First-principles data

compound	space group	case	method	workfunction [eV]
Ca2AgN	Cmcm, No. 63	(110)-oriented surface, 10.4 Å film	MS0	2.51
V2MoS6	C2/m, No. 12	2D form, 1 layer	HSE12s	5.81
Zr2Sn	P63/mmc	(11-20) surface, 10.0 Å film	r²SCAN+D3(BJ)-ATM	4.09
Hf3MoRu2	P4/mmm, No. 123	(110)-oriented surface, 9.1 Å film	hybrid DFT (HSE06)	4.39
Cu8P	I4/mmm, No. 139	(100)-oriented surface, 7.6 Å film	DFT (r2SCAN)	4.46
MgNi2Sb	Fm-3m, No. 225	(110)-oriented surface, 4.3 Å film	hybrid DFT (HSE06)	3.71
PtAl4Ge	P4/mmm, No. 123	(101)-oriented surface, 13.8 Å film	r²SCAN+SOC	3.97
Ta5W4Pt	P4/mmm, No. 123	(110)-oriented surface, 9.1 Å film	DFT (r2SCAN)	4.77
V7Cr	I4/mmm	(100) surface, 4.2 Å film	hybrid DFT (HSE06)	4.75
ScRhCuAl	F-43m, No. 216	(110)-oriented surface, 8.7 Å film	HISS	3.98
calcium triphosphide	-	(110)-oriented film, about 11 Å thick, with As for the outermost P	rMS-RPBEl	3.89
MgTaPt2	-	(110)-oriented film, about 12 Å thick, with In for the outermost Mg	DFT-LDA	4.91
LaAu3Al3	-	(100) film, about 9 Å thick (on the ordered crystal's own axes)	DFT (r2SCAN)	4.08
Pt2CuIn4	R-3m, No. 166	(10-11)-oriented surface, 7.4 Å film	BEEF-vdW	4.27
Mg3In2Ga	-	(010)-oriented film, about 14 Å thick ({110} on the underlying tetragonal axes), with Al for the outermost Ga	TM	3.89
FeIr5	Cm	(010) surface, 4.1 Å film	DFT (r2SCAN)	4.88